DFT results

At the HSE level, a Si dangling bond (backed by three N) with added SH near the interface of Si3N4 on the polar faces of GaN (5.1 Å into the amorphous Si3N4 from interface 2, the N face, (000-1), of GaN against Si3N4) (remark: one site in one model; a metastable level; a lower structure may be missing; the defect moves or rebonds away from this site; the carrier is trapped on other atoms nearby; this method missed its lab check) shows a transition level above valence band of GaN (+1/0) of 1.05 eV. According to r²SCAN, interstitial P in TiAlN2 in I41/amd (another low site, P takes a site of N and pushes that atom out, P next to 3 Al and 3 Ti and 2 N, host N displaced off the lattice sites, 0.08 Å from the nearest ideal N site) (remark: rough, from a coarse k-mesh) has a relaxation volume of 23.0 Å³.